Computed values

With HSE06 + one-dimensional multiphonon theory, we obtain for the Ti-Li pair (Ti_Hf–Liᵢ) in m-hafnium oxide (net spin 0 μB at charge +1 and 1 μB at charge 0) (remark: from an extrapolated curve; other routes probably dominate; depends on where the coupling is taken; such values missed their lab check badly, and real capture can be far faster) a direct multiphonon capture cross-section at 300 K (electron capture at charge +1) of 4.3e-17 cm², a direct multiphonon capture cross-section at 150 K (electron capture at charge +1) of 1.9e-17 cm², a direct multiphonon capture cross-section at 450 K (electron capture at charge +1) of 1.2e-16 cm², a direct multiphonon capture coefficient at 300 K (electron capture at charge +1) of 4.1e-10 cm³/s and an activation energy of the capture cross-section near 300 K (electron capture at charge +1) of 0.06 eV.
With r2SCAN + one-dimensional multiphonon theory with HSE06 coupling, we obtain for C incorporated on the Si sublattice (C_Si) in β-silicon nitride (net spin 0 μB at charge 0 and 1 μB at charge -1) (remark: one charge is never the lowest (negative U); other routes probably dominate; such values missed their lab check badly, and real capture can be far faster) a direct multiphonon capture cross-section at 300 K (hole capture at charge -1) of 2.2e-24 cm².
With HSE06 + one-dimensional multiphonon theory, we obtain for Pd on Ti's site in rutile TiO2 (P42/mnm) (net spin 1 μB at charge +1 and 0 μB at charge 0) (remark: the same atoms are lower as another defect; depends on the cell's size; the host also self-traps holes; from an extrapolated curve; such values missed their lab check badly, and real capture can be far faster) a direct multiphonon capture cross-section at 300 K (hole capture at charge 0) of 1.4e-15 cm², a direct multiphonon capture cross-section at 150 K (hole capture at charge 0) of 3.7e-16 cm², a direct multiphonon capture cross-section at 450 K (hole capture at charge 0) of 2.5e-15 cm², a direct multiphonon capture coefficient at 300 K (hole capture at charge 0) of 9.8e-09 cm³/s and an activation energy of the capture cross-section near 300 K (hole capture at charge 0) of 0.05 eV.
Calculations on the F-vacancy pair (F_C–V_C) in 4H-silicon carbide (on the quasi-cubic site of C and the quasi-cubic site of C, net spin 0 μB at charge +1 and 1 μB at charge 0, in a metastable form at charge +1) with DD-r2SCAN + one-dimensional multiphonon theory with HSE06 coupling (remark: one vibration describes it poorly; other routes probably dominate; such values missed their lab check badly, and real capture can be far faster) yield a direct multiphonon capture cross-section at 300 K (hole capture at charge 0) of 6.6e-24 cm².
Calculations on the Mg-vacancy pair (Mg_Zn–V_In) in IGZO (InGaZnO₄) (P2/m) (with its cations ordered, on the In site with 6 O neighbours at a mean 2.19 Å, net spin 1 μB at charge -2 and 0 μB at charge -3) with r2SCAN + one-dimensional multiphonon theory with HSE06 coupling (remark: the same atoms are lower as another defect; the pair isn't bound at some charges; from an extrapolated curve; other routes probably dominate; such values missed their lab check badly, and real capture can be far faster) yield a direct multiphonon capture cross-section at 300 K (hole capture at charge -3) of 1.7e-15 cm².
With HISS + one-dimensional multiphonon theory with HSE06 coupling, we obtain for Hg incorporated on the Al sublattice (Hg_Al) in α-alumina (R3̄c) (net spin 1 μB at charge 0 and 0 μB at charge -1) (remark: from an extrapolated curve; other routes probably dominate; such values missed their lab check badly, and real capture can be far faster) a direct multiphonon capture cross-section at 300 K (hole capture at charge -1) of 4.5e-19 cm².
Calculations on the H-N pair (Hᵢ–Nᵢ) in wurtzite gallium nitride (P6₃mc) (net spin 1 μB at charge +1 and 0 μB at charge 0) with HSE06 + one-dimensional multiphonon theory (remark: depends on where the coupling is taken; such values missed their lab check badly, and real capture can be far faster) yield a direct multiphonon capture cross-section at 300 K (hole capture at charge 0) of 3.9e-17 cm², a direct multiphonon capture cross-section at 150 K (hole capture at charge 0) of 2.2e-17 cm², a direct multiphonon capture cross-section at 450 K (hole capture at charge 0) of 6.9e-17 cm², a direct multiphonon capture coefficient at 300 K (hole capture at charge 0) of 3.9e-10 cm³/s and an activation energy of the capture cross-section near 300 K (hole capture at charge 0) of 0.03 eV.